Calculated properties

Compound  Case  Method  Remark  Result
the aqueous equilibrium [Ge(OH)2(H2O)] ⇌ [Ge(OH)3]⁻ + H⁺  -  r2SCAN-D4/SMD//B3LYP-D4 with 12 explicit outer waters  the same calculation in ωB97M-V/SMD missed its lab check; the method's mean absolute error on like measurements is 2.6 log units  pKa at 25 °C 6.0
the aqueous equilibrium [Al(C6H5O7)(H2O)3] ⇌ [Al(C6H5O7)(OH)(H2O)2]⁻ + H⁺  ligand, in any protonation state: citrate  PBE0-D3(BJ)/SMD//B3LYP-D4 with 12 explicit outer waters  the same calculation in ωB97M-V/SMD missed its lab check; the method's mean absolute error on like measurements is 2.2 log units  pKa at 25 °C 4.9
ionization of the monoanion [MoO2(C3H2O4)(OH)(H2O)]⁻ to the dianion [MoO3(C3H2O4)(H2O)]²⁻ and H⁺ in aqueous media  ligand, in any protonation state: malonate  ωB97M-V/C-PCM//B3LYP-D4 with no outer waters and a literature proton hydration energy  the same calculation in ωB97M-V/SMD missed its lab check  pKa at 25 °C 8.9
aqueous-phase deprotonation [Ce(C6H5O2)(H2O)7]²⁺ → [Ce(C6H4O2)(H2O)6]⁺ + H⁺ + H2O  ligand, in any protonation state: catecholate  r2SCAN-D4/SMD//B3LYP-D4 with 12 explicit outer waters  the same calculation in ωB97M-V/SMD missed its lab check; the method's mean absolute error on like measurements is 2.6 log units; Ce's f orbital was held fixed, which can move it by several kJ/mol  pKa at 25 °C 3.6
ionization of the monoanion [Ce(SO4)2(H2O)6]⁻ to the dianion [Ce(SO4)2(OH)(H2O)5]²⁻ and H⁺ in aqueous media  ligand, in any protonation state: sulfate  PBE0-D3(BJ)/SMD//B3LYP-D4 with no outer waters and a literature proton hydration energy  the same calculation in ωB97M-V/SMD missed its lab check; the method's mean absolute error on like measurements is 4.1 log units  pKa at 25 °C 14.8
ionization of the monoanion [CrO2(O2)(OH)]⁻ to the dianion [CrO3(O2)]²⁻ and H⁺ in aqueous media  ligand, in any protonation state: peroxide  ωB97M-V/SMD//B3LYP-D4 with 12 explicit outer waters  this method missed its lab check; the method's mean absolute error on like measurements is 1.6 log units  pKa at 25 °C 11.3; standard Gibbs energy of reaction at 25 °C 64.8 kJ/mol
[Ga(OH)3(H2O)2] = [Ga(OH)4]⁻ + H2O + H⁺ in water  -  PBE0-D3(BJ)/SMD//B3LYP-D4 with no outer waters and a literature proton hydration energy  the same calculation in ωB97M-V/SMD missed its lab check; the method's mean absolute error on like measurements is 4.1 log units  pKa at 25 °C 3.1
acid dissociation [CeCl(H2O)7]²⁺ ⇌ [CeCl(OH)(H2O)6]⁺ + H⁺ in water  -  ωB97M-V/SMD//B3LYP-D4 with no outer waters and a literature proton hydration energy  this method missed its lab check; the method's mean absolute error on like measurements is 4.1 log units  pKa at 25 °C 7.2; standard Gibbs energy of reaction at 25 °C 41.2 kJ/mol
aqueous hydrolysis step [SiF3(OH)2]⁻ + H2O → [SiF3(OH)3]²⁻ + H⁺  -  r2SCAN-D4/SMD//B3LYP-D4 with no outer waters and a literature proton hydration energy  the same calculation in ωB97M-V/SMD missed its lab check; the method's mean absolute error on like measurements is 4.0 log units  pKa at 25 °C 21.6
ionization of [SnF2(OH)2(H2O)2] in water to its conjugate base [SnF2(OH)3(H2O)]⁻ and H⁺  -  PBE0-D3(BJ)/SMD//B3LYP-D4 with no outer waters and a literature proton hydration energy  the same calculation in ωB97M-V/SMD missed its lab check; the method's mean absolute error on like measurements is 4.1 log units  pKa at 25 °C 4.0
the aqueous equilibrium [InF3(H2O)3] ⇌ [InF3(OH)(H2O)2]⁻ + H⁺  -  r2SCAN-D4/SMD//B3LYP-D4 with 12 explicit outer waters  the same calculation in ωB97M-V/SMD missed its lab check; the method's mean absolute error on like measurements is 2.6 log units  pKa at 25 °C 8.2
aqueous-phase deprotonation [Sr(H2O)9]²⁺ → [Sr(OH)(H2O)7]⁺ + H⁺ + H2O  -  ωB97M-V/SMD//B3LYP-D4 with 12 explicit outer waters  this method missed its lab check; the method's mean absolute error on like measurements is 1.6 log units  pKa at 25 °C 14.3; standard Gibbs energy of reaction at 25 °C 81.6 kJ/mol
aqueous equilibrium HS⁻ ⇌ S²⁻ + H⁺  ligand, in any protonation state: sulfide  ωB97M-V/C-PCM//B3LYP-D4 with no outer waters and a literature proton hydration energy  the same calculation in ωB97M-V/SMD missed its lab check  pKa at 25 °C 32.6
the aqueous equilibrium [LaF3(H2O)5] ⇌ [LaF3(OH)(H2O)3]⁻ + H2O + H⁺  -  ωB97M-V/SMD//B3LYP-D4 with 12 explicit outer waters  this method missed its lab check; the method's mean absolute error on like measurements is 1.6 log units  pKa at 25 °C 14.3; standard Gibbs energy of reaction at 25 °C 81.6 kJ/mol
aqueous-phase conversion of [SrF(H2O)7]⁺ to [SrF(OH)(H2O)6] with release of H⁺  -  ωB97M-V/SMD//B3LYP-D4 with 12 explicit outer waters  this method missed its lab check; the method's mean absolute error on like measurements is 1.6 log units  pKa at 25 °C 13.2; standard Gibbs energy of reaction at 25 °C 75.1 kJ/mol
acid–base equilibrium [In(C3H4N2)(H2O)5]³⁺ ⇌ H⁺ + [In(C3H4N2)(OH)(H2O)4]²⁺ in aqueous medium  ligand, in any protonation state: imidazole  LC-ωPBE-D3(BJ)/SMD//B3LYP-D4 with no outer waters and a literature proton hydration energy  the same calculation in ωB97M-V/SMD missed its lab check; the method's mean absolute error on like measurements is 4.1 log units  pKa at 25 °C 2.1
the aqueous equilibrium [In(C2H7NO)(H2O)4]³⁺ ⇌ [In(C2H7NO)(OH)(H2O)3]²⁺ + H⁺  ligand, in any protonation state: ethanolamine  r2SCAN-D4/SMD//B3LYP-D4 with no outer waters and a literature proton hydration energy  the same calculation in ωB97M-V/SMD missed its lab check; the method's mean absolute error on like measurements is 4.0 log units  pKa at 25 °C -0.1
the aqueous equilibrium C4H5O4⁻ ⇌ C4H4O4²⁻ + H⁺  ligand, in any protonation state: succinate  PBE0-D3(BJ)/SMD//B3LYP-D4 with 12 explicit outer waters  the method's mean absolute error on like measurements is 1.6 log units  pKa at 25 °C 3.9
aqueous-phase conversion of [AuCl2(H2O)2]⁺ to [AuCl2(OH)(H2O)] with release of H⁺  -  ωB97M-V/SMD//B3LYP-D4 with 12 explicit outer waters plus a DLPNO-CCSD(T) correction found without them  the same calculation in ωB97M-V/SMD missed its lab check; the method's mean absolute error on like measurements is 1.9 log units  pKa at 25 °C -0.1
acid dissociation [AlF(H2O)5]²⁺ ⇌ [AlF(OH)(H2O)4]⁺ + H⁺ in water  -  PBE0-D3(BJ)/SMD//B3LYP-D4 with no outer waters and a literature proton hydration energy  the same calculation in ωB97M-V/SMD missed its lab check; the method's mean absolute error on like measurements is 4.1 log units  pKa at 25 °C 1.4
aqueous hydrolysis step [Ge(C2H3O2)(OH)4]⁻ + H2O → [Ge(C2H3O2)(OH)5]²⁻ + H⁺  ligand, in any protonation state: acetate  ωB97M-V/C-PCM//B3LYP-D4 with no outer waters and a literature proton hydration energy  the same calculation in ωB97M-V/SMD missed its lab check  pKa at 25 °C 22.5
H⁺ release from HNCS forming NCS⁻ in aqueous medium  ligand, in any protonation state: thiocyanate  ωB97M-V/SMD//B3LYP-D4 with 12 explicit outer waters plus a DLPNO-CCSD(T) correction found without them  the method's mean absolute error on like measurements is 1.0 log units; a structure keeps a stray imaginary mode  pKa at 25 °C -3.2
aqueous equilibrium [BaF(H2O)7]⁺ + H2O ⇌ [BaF(OH)(H2O)7] + H⁺  -  r2SCAN-D4/SMD//B3LYP-D4 with no outer waters and a literature proton hydration energy  the same calculation in ωB97M-V/SMD missed its lab check; the method's mean absolute error on like measurements is 4.0 log units  pKa at 25 °C 18.5
aqueous equilibrium [NbO(O2)2(H2O)2]⁻ ⇌ [NbO(O2)2(OH)]²⁻ + H2O + H⁺  ligand, in any protonation state: peroxide  ωB97M-V/SMD//B3LYP-D4 with 12 explicit outer waters plus a DLPNO-CCSD(T) correction found without them  the same calculation in ωB97M-V/SMD missed its lab check; the method's mean absolute error on like measurements is 1.9 log units  pKa at 25 °C 6.8
ionization of the monoanion [TaOCl(OH)3(H2O)]⁻ to the dianion [TaOCl(OH)4]²⁻ and H⁺ in aqueous media  -  PBE0-D3(BJ)/SMD//B3LYP-D4 with 12 explicit outer waters  the same calculation in ωB97M-V/SMD missed its lab check; the method's mean absolute error on like measurements is 2.2 log units  pKa at 25 °C 5.1
loss of H⁺ and H2O from [Cu(NH3)(H2O)2]⁺ to give [Cu(NH3)(OH)] in water  -  PBE0-D3(BJ)/SMD//B3LYP-D4 with 12 explicit outer waters  the same calculation in ωB97M-V/SMD missed its lab check; the method's mean absolute error on like measurements is 2.2 log units  pKa at 25 °C 4.5
reaction [VO(C2H5NO2)(OH)2(H2O)2]⁺ ⇌ [VO2(C2H4NO2)(H2O)] + 2 H2O + H⁺ in aqueous solution  ligand, in any protonation state: glycinate  ωB97M-V/SMD//B3LYP-D4 with 12 explicit outer waters  this method missed its lab check; the method's mean absolute error on like measurements is 1.6 log units  pKa at 25 °C 0.0; standard Gibbs energy of reaction at 25 °C -0.2 kJ/mol
reaction [VO2(H2O)4]⁺ ⇌ [VO(OH)3] + 2 H2O + H⁺ in aqueous solution  -  ωB97M-V/SMD//B3LYP-D4 with 12 explicit outer waters plus a DLPNO-CCSD(T) correction found without them  the same calculation in ωB97M-V/SMD missed its lab check; the method's mean absolute error on like measurements is 1.9 log units; a large T1 diagnostic  pKa at 25 °C 9.9
loss of H⁺ from the monoanion C5H8NO4⁻ to form the dianion C5H7NO4²⁻ in water  ligand, in any protonation state: L-glutamate  PBE0-D3(BJ)/SMD//B3LYP-D4 with no outer waters and a literature proton hydration energy  the same calculation in ωB97M-V/SMD missed its lab check; the method's mean absolute error on like measurements is 3.8 log units  pKa at 25 °C 16.9
acid–base equilibrium [Ga(NH3)3(H2O)3]³⁺ ⇌ H⁺ + [Ga(NH3)3(OH)(H2O)2]²⁺ in aqueous medium  -  r2SCAN-D4/SMD//B3LYP-D4 with 12 explicit outer waters  the same calculation in ωB97M-V/SMD missed its lab check; the method's mean absolute error on like measurements is 2.6 log units  pKa at 25 °C 0.5
ionization of [Sb(H3SiO4)(OH)2(H2O)] in water to its conjugate base [Sb(H2SiO4)(OH)2(H2O)]⁻ and H⁺  ligand, in any protonation state: silicate  ωB97M-V/SMD//B3LYP-D4 with 12 explicit outer waters  this method missed its lab check; the method's mean absolute error on like measurements is 1.6 log units  pKa at 25 °C 7.5; standard Gibbs energy of reaction at 25 °C 42.9 kJ/mol
acid–base equilibrium [In(NH3)3(H2O)3]³⁺ ⇌ H⁺ + [In(NH3)3(OH)(H2O)2]²⁺ in aqueous medium  -  DLPNO-CCSD(T)/CBS//B3LYP-D4 plus ωB97M-V/SMD solvation with no outer waters and a literature proton hydration energy  the same calculation in ωB97M-V/SMD missed its lab check; the method's mean absolute error on like measurements is 4.4 log units  pKa at 25 °C 2.5